Crystal & Symmetry & Theory & Remark & E$_{form}$ [eV atom⁻¹] \\
\hline
Ge$_6$PbSn & R3m & DFT-HSE06 & - & 0.2 \\
ordered Hf$_{0.5}$Ti$_{1.5}$RuPtSb$_2$ & C2 & DFT-HSE06 & - & -1.0 \\
ordered SnS$_{0.25}$Se$_{0.25}$Te$_{0.5}$ & Pmm2 & DFT-HSE06 & - & -0.3 \\
Cu$_2$MgPd$_3$ & P-3m1 & DFT-HSE06 & - & -0.5 \\
Au$_2$GeS$_2$Se$_2$Sr & C2 & PET-OMat-S (machine-learned potential) & - & -0.7 \\
Ca$_2$GaIO$_6$ & R3 & BLYP & doubtful: it includes the strain energy of another functional's geometry & -1.8 \\
ordered Mg$_{0.4}$Hg$_{0.6}$O & I4/mmm & SCAN & doubtful: it includes the strain energy of another functional's geometry & -1.2 \\
AlMo$_2$N$_4$Ti & P3m1 & DFT-r2SCAN & - & -0.9 \\
NbPt$_4$W$_3$ & I4/mmm & optPBE-vdW & - & -0.3 \\
Cd$_5$HgS$_5$Se & P3m1 & DFT-PBEsol & - & -0.6 \\
N$_2$TaZr & Pmc2$_1$ & DFT-HSE06 & doubtful: it includes the strain energy of another functional's geometry & -1.1 \\
ZrCuAl2 & P4/mmm & optB88-vdW & - & -0.4 \\
Al2B3P4N & R3m & optB88-vdW & doubtful: it includes the strain energy of another functional's geometry & -0.1 \\
AlNaS$_2$ & P-4m2 & PET-OMAD-S (machine-learned potential) & - & -1.2 \\
AlGaZr & Pmma & PET-MAD-S 1.6 (machine-learned potential) & doubtful: it relaxed to a cell whose proportions differ from the given one's by over 8% & -0.5 \\
Mo$_2$NiRu & P4/mmm & PET-OMat-S (machine-learned potential) & - & 0.0 \\
SSn$_6$Te$_5$ & C2/m & MACE-MPA-0 (machine-learned potential) & - & -0.3 \\
PdPtSi$_2$ & Pmn2$_1$ & DFT-r2SCAN & - & -0.6 \\
Cs2ZnF4 & I4/mmm & SCAN+rVV10 & - & -2.9 \\
PtRhTaZn & I-4m2 & DFT-HSE06 & - & -0.8 \\
AlCaIn & P-62m & PET-OMat-S (machine-learned potential) & - & -0.3 \\
As4Se4Br3Cl & Cm & r²SCAN+rVV10 & doubtful: it includes the strain energy of another functional's geometry & -0.4 \\
C$_4$NbTa$_2$V & Cmmm & DFT-PBEsol & - & -0.6 \\
Fe$_3$Os$_2$RuTa$_3$Zn$_3$ & Imm2 & DFT-PBEsol & - & -0.1 \\